formula, symmetry, case, method, remark, result
Ti3PtSi4, P21/m, -1.2% uniaxial strain along [100], PET-MAD-S 1.6 (machine-learned potential), -, E_strain 0.578 meV/atom; uniaxial stress (tension positive) -0.963 GPa
columbite-type O2Sn, -, uniaxial strain ∥ [100]: -2.25%, vdW-DF-cx, -, E_strain 2.483 meV/atom; uniaxial stress (tension positive) -2.795 GPa
orthorhombic AlAsInP, Pmm2, uniaxial strain ∥ [001]: +1%, DFT-PBEsol, -, E_strain 0.454 meV/atom; uniaxial stress (tension positive) 0.625 GPa
monoclinic GeSi6Sn, Pm, uniaxial strain ∥ [010]: -0.75%, GFN1-xTB (tight binding), -, E_strain 0.415 meV/atom; uniaxial stress (tension positive) -0.774 GPa
willemite-II N4Si3, -, uniaxial strain ∥ [001]: +1.5%, GFN1-xTB (tight binding), -, E_strain 1.432 meV/atom; uniaxial stress (tension positive) 2.969 GPa
tetragonal Mg2SSe, P-4m2, uniaxial strain ∥ [001]: +0.8%, DFT (LDA), -, E_strain 0.124 meV/atom; uniaxial stress (tension positive) 0.209 GPa
orthorhombic AgCu5Sn2, Pmm2, under biaxial strain of -1.6% in the (001) plane, PET-OMAD-S (machine-learned potential), -, E_strain 2.974 meV/atom; mean in-plane normal stress in the tension-positive convention -2.111 GPa
TaNbC2, R-3m, "-1.5% biaxial strain in the (0001) plane, other dimensions held", DFT (LDA), doubtful, E_strain 12.88 meV/atom
cubic Lu2O7Si2, Fd-3m, uniaxial strain ∥ [110]: +0.5%, DFT-PBEsol, -, E_strain 0.237 meV/atom; uniaxial stress (tension positive) 1.807 GPa
t-Se, -, "ε_biax = +3.6% in the (11-20) plane, all other strains zero", r2SCAN+rVV10, -, E_strain 14.88 meV/atom; mean in-plane normal stress in the tension-positive convention 2.423 GPa
rhombohedral AlGaO3, R-3, "ε_biax = +1.6% in the (0001) plane, all other strains zero", PET-MAD-S 1.6+D3(BJ) (machine-learned potential), -, E_strain 8.416 meV/atom; mean in-plane normal stress in the tension-positive convention 9.048 GPa
Cd7SSe2Te4, Cm, "+1.6% biaxial strain in the (001) plane, other dimensions held", SevenNet-0 (machine-learned potential), -, E_strain 3.910 meV/atom; mean in-plane normal stress in the tension-positive convention 1.158 GPa
CoNi3Si8, Pmmm, +1.2% uniaxial strain along [001], GFN1-xTB (tight binding), -, E_strain 0.454 meV/atom; uniaxial stress (tension positive) 0.881 GPa
HgZnSe2, P3m1, +1.5% shear strain between [11-20] and [1-100], DFT-PBEsol, -, E_strain 0.273 meV/atom; shear stress σ_s 0.245 GPa
TiSiO4, P63mc, "+1% biaxial strain in the (0001) plane, other dimensions held", DFT-PBEsol, doubtful, E_strain 2.878 meV/atom
cubic AgBa2Sb, Fm-3m, under biaxial strain of -1% in the (110) plane, DFT-PBE, -, E_strain 1.444 meV/atom; mean in-plane normal stress in the tension-positive convention -0.601 GPa
cubic AlO2Rb, Fd-3m, under biaxial strain of +1.5% in the (110) plane, PET-OMAD-S (machine-learned potential), -, E_strain 4.241 meV/atom; mean in-plane normal stress in the tension-positive convention 2.710 GPa
rhombohedral Ga4SSe2Te, R3m, under biaxial strain of +2.4% in the (0001) plane, PBE+D3(BJ), -, E_strain 8.296 meV/atom; mean in-plane normal stress in the tension-positive convention 2.230 GPa
orthorhombic Hf2O8TaW, Cmmm, under biaxial strain of -2% in the (001) plane, DFT (LDA), -, E_strain 10.85 meV/atom; mean in-plane normal stress in the tension-positive convention -7.069 GPa
trigonal MgO2Zn, P3m1, under biaxial strain of +1% in the (0001) plane, PET-MAD-S 1.6 (machine-learned potential), -, E_strain 1.411 meV/atom; mean in-plane normal stress in the tension-positive convention 1.875 GPa
monoclinic O2Si, C2/c, under biaxial strain of -1.6% in the (010) plane, Tersoff (force field), -, E_strain 3.058 meV/atom; mean in-plane normal stress in the tension-positive convention -1.936 GPa
tetragonal O3SnSr, I4/mcm, "ε_biax = +3% in the (100) plane, all other strains zero", DFT-PBEsol, -, E_strain 24.15 meV/atom; mean in-plane normal stress in the tension-positive convention 9.328 GPa
zinc-blende CSi, -, under biaxial strain of +3% in the (111) plane, Tersoff (force field), -, E_strain 30.67 meV/atom; mean in-plane normal stress in the tension-positive convention 15.86 GPa
rhombohedral C2N2Ti3V, R-3m, uniaxial strain ∥ [0001]: -1.6%, GFN1-xTB (tight binding), -, E_strain 1.894 meV/atom; uniaxial stress (tension positive) -4.983 GPa